transition-state theory on rev-vdW-DF2//r2SCAN+rVV10 run on α-cristobalite SiO2(101) with 4.9 single silanols per nm², reaction O-SiH2(NMe2)* + H2O → O-SiH2(OH)* + HNMe2 (co-reactant's ligand exchange; following O-H* + SiH2(NMe2)2 → O-SiH2(NMe2)* + HNMe2; the grafted Si is bonded to one O of the surface), 1.63 nm² cell (remark: r2SCAN+rVV10 missed its lab check on barriers) finished: common logarithm of the rate coefficient in s⁻¹ for reaction from the adsorbed state at T = 300 °C = 6.7, common logarithm of the rate coefficient in s⁻¹ for reaction from the adsorbed state at T = 400 °C = 7.3